Simulation summary

rev-vdW-DF2 run on CCHCH₂CO* on Ru(0001) finished: q_ads (Bader) = -0.97 e, work function change upon adsorption at one adsorbate per 1.02 nm² = -0.38 eV, upper end of the adsorbate's harmonic vibrational spectrum = 3054 1/cm